First-principles data

crystal	symmetry	system	theory	remark	result
Ta2Nb4VN7	P-6m2	Hf substituting for Ta, x_Hf = 16.7%	GGA-PBEsol	doubtful	total spin moment ms of the cell 0.200 μ_B; largest single-site spin moment (m_max) 0.022 μ_B
In7P4Sb3	P1	neutral antisite Sb on the P sublattice (site 4 of 4), simulation box of 28 atoms	HISS	-	calculated largest spacing between adjacent energy levels near the Fermi level 0.818 eV; calculated HOMO-LUMO gap 0.818 eV
Bi3AsS3	P2_1/m	-	LDA	-	calculated Eg 0.6 eV
NbRh5(100)	Cmmm	slab thickness = 5.7 Å	r²SCAN	-	work function Φ 4.7 eV
B20 NiSi	P213	-	HSE	-	electronic density of states near the Fermi level (within about 0.4 eV) 0.233 states/eV per atom
W4Mn	I4/m	-	r²SCAN+rVV10	doubtful: it includes the strain energy of another functional's geometry	enthalpy of formation 0.1 eV/atom
Fe2Ni5(100)	C2/m	slab thickness = 10.0 Å	EAM (force field)	-	surface energy per unit area 2.0 J/m²
Y8Ge3SbTe4	R-3m	neutral N interstitial, simulation box of 32 atoms	r²SCAN	-	displacement d_max of the most displaced host atom 0.423 angstrom
La3FeAl3Si2	P31m	As substituting for Si, substituted fraction x = 1/6	PET-MAD-S 1.6 (machine-learned potential)	-	substitutional energy -1.2 eV
Y2Sc4InGaC2	I4/mmm	-	r²SCAN	-	calculated Eg 0.0 eV
CaV3Sb4	Fmmm	Sn substituting for Sb (6-fold site), substituted fraction x = 1/16	LDA	-	electronic density of states near the Fermi level (within about 0.4 eV) 0.773 states/eV per atom
SrS2O6	-	sheet	r²SCAN	-	valence band maximum below the vacuum level 8.4 eV